| Compound | Theory | q at E_F = E_VBM + E_g/2 [e] | Highest stable charge state [e] | Most negative stable charge state [e] |
|---|---|---|---|---|
| Cl_ad on free-standing ML 2H-WS2 at 2% tensile biaxial strain | HSE06 | 0.00 | 1 | -1 |